Computed values

B hopping along Si¹⁺-Si³⁺-O at a Si(110)/SiO2 interface, model E (entry 16: Si-Si 2.34 Å, Si-O-Si 128°) with charge +1 / HSE06 hybrid DFT / E_final − E_initial for the jump: -0.330 eV
As hopping along Si⁰-Si³⁺-O at a Si(001)/SiO2 interface, model A (entry 5: Si-Si 2.33 Å, Si-O-Si 131°) / r²SCAN (CP2K, relaxed, arrangements: 6, force limit: 0.015, spin orbit: False) / E_final − E_initial for the jump: 2.75 eV
O diffusion via the Si³⁺-AlH-Ge path, with AlH on the O site and Ge on the Si⁴⁺ site, at the Si(110)/SiO2 interface (model A, across site 13, ∠Si-O-Si = 142°) / HSE06 hybrid DFT / E_final − E_initial for the jump: 7.36 eV
C diffusion hop along (NH)_O–Si⁴⁺–O in Si(001)/SiO2 interface model A (around site 19, ∠Si–O–Si = 144° and 155°) / HSE06 (CP2K, on relaxed structures) / E_final − E_initial for the jump: 2.03 eV
Ge migration along the Si⁰-Si³⁺-O path at the Si(110)/SiO2 interface (model B, entry 12, Si-Si bond length 2.35 Å, Si-O-Si bond angle 128°) / HSE06 hybrid DFT / E_final − E_initial for the jump: 0.870 eV
P hop along Si³⁺–O–Si³⁺ across site 19 (∠Si–O–Si = 138°) in model C of the SiO2/Si(110) interface / HSE06 (CP2K, on relaxed structures, arrangements: 2, force limit: 0.015) / E_final − E_initial for the jump: 0.130 eV
Si diffusion via the O–Si⁴⁺–O path at the +0.7%-strained SiO2/Si(001) interface (model A, hop around site 19, ∠Si–O–Si = 144° and 155°) / PET-MAD (a learned potential, repeats: 2x2x1) / E_final − E_initial for the jump: 0.970 eV
H migration along O-Si⁴⁺-O at the Si(001)/SiO2 interface (model B, around site 12, Si-O-Si angles 138° and 133°) / HSE06 hybrid DFT / E_final − E_initial for the jump: -0.280 eV
arsenic diffusion step along a linkage running from Ge at the Si(III) position through NH at the O position to Si(IV) at the interface between Si(111) and SiO2 (model A, across 33, 149° Si–O–Si angle), strained by -2.5% / r²SCAN (VASP, relaxed, arrangements: 3) / E_final − E_initial for the jump: 1.11 eV
Si migration along B–Si³⁺–O at the Si(001)/SiO2 interface (B substituting for Si⁰, model A, entry 25, d(Si–Si) = 2.34 Å, ∠Si–O–Si = 140°) / r²SCAN (VASP, on a learned potential's structure, mesh: 2) / E_final − E_initial for the jump: -0.810 eV